| Formula | Space group | System | Theory | Remark | Result |
|---|---|---|---|---|---|
| zirconium oxide (ZrO2) | #29 | Sn_{Zr} | HSE06 hybrid DFT | this charge state isn't settled | d_min(Sn–O), q = +2 1.97 Å; off-centre displacement of the Sn atom at charge +2 0.33 Å; d_min(Sn–O), q = 0 2.02 Å; off-centre displacement of the Sn atom at charge 0 0.08 Å; d_min(Sn–O), q = -2 2.19 Å; off-centre displacement of the Sn atom at charge -2 0.15 Å |
| B4 zinc(II) oxide | - | Sn_{Zn} | HSE06 hybrid DFT | - | d_min(Sn–O), q = +2 1.96 Å; off-centre displacement of the Sn atom at charge +2 0.03 Å; d_min(Sn–O), q = +1 2.00 Å; off-centre displacement of the Sn atom at charge +1 0.01 Å |
| Cu2O | Pn-3m | Sn on Cu's site | r2SCAN meta-GGA | - | d_min(Sn–O), q = +1 2.23 Å; off-centre displacement of the Sn atom at charge +1 0.05 Å; d_min(Sn–O), q = 0 2.28 Å; off-centre displacement of the Sn atom at charge 0 0.00 Å; d_min(Sn–O), q = -1 2.31 Å; off-centre displacement of the Sn atom at charge -1 0.02 Å |
| tetragonal perovskite barium titanium oxide | - | Sn_{Ti} | HSE06 hybrid DFT | the perfect host is probably unstable at 0 K; this charge state isn't settled | d_min(Sn–O), q = +1 2.03 Å; off-centre displacement of the Sn atom at charge +1 0.11 Å; d_min(Sn–O), q = 0 2.04 Å; off-centre displacement of the Sn atom at charge 0 0.11 Å |
| HfO2 | P42/nmc | Sn on Hf's site | r2SCAN meta-GGA | this charge state isn't settled | d_min(Sn–O), q = +2 2.01 Å; off-centre displacement of the Sn atom at charge +2 0.05 Å |
| hafnon (hafnium orthosilicate) | - | Sn_{Si} | DD-RSH-CAM | this charge state isn't settled | d_min(Sn–O), q = -2 2.03 Å; off-centre displacement of the Sn atom at charge -2 0.59 Å |
| ferroelectric LN | - | Sn_{Nb} | r2SCAN meta-GGA | - | d_min(Sn–O), q = +3 1.94 Å; off-centre displacement of the Sn atom at charge +3 0.31 Å; d_min(Sn–O), q = 0 2.00 Å; off-centre displacement of the Sn atom at charge 0 0.16 Å; d_min(Sn–O), q = -1 2.01 Å; off-centre displacement of the Sn atom at charge -1 0.08 Å |
| ceria (CeO2) | Fm-3m | Sn on Ce's site | r2SCAN meta-GGA | this charge state isn't settled | d_min(Sn–O), q = +4 2.07 Å; off-centre displacement of the Sn atom at charge +4 0.45 Å; d_min(Sn–O), q = +3 2.07 Å; off-centre displacement of the Sn atom at charge +3 0.44 Å; d_min(Sn–O), q = +2 2.08 Å; off-centre displacement of the Sn atom at charge +2 0.35 Å |
| disilicon dinitride oxide (Si2ON2) | #36 | Sn_{Si} | HSE06 hybrid DFT | this charge state isn't settled | d_min(Sn–O), q = 0 1.91 Å; off-centre displacement of the Sn atom at charge 0 0.13 Å; d_min(Sn–N), q = -2 2.06 Å; off-centre displacement of the Sn atom at charge -2 0.58 Å |
| cubic Sc2O3 | Ia-3 | Sn on Sc's site, on the 8a site with 6 O neighbours at a mean 2.12 Å | r2SCAN meta-GGA | - | d_min(Sn–O), q = +1 2.07 Å; off-centre displacement of the Sn atom at charge +1 0.00 Å; d_min(Sn–O), q = -1 2.32 Å; off-centre displacement of the Sn atom at charge -1 0.27 Å |
| zircon (ZrSiO4) | - | Sn_{Zr} | DD-RSH-CAM | this charge state isn't settled | d_min(Sn–O), q = -2 2.33 Å; off-centre displacement of the Sn atom at charge -2 0.00 Å |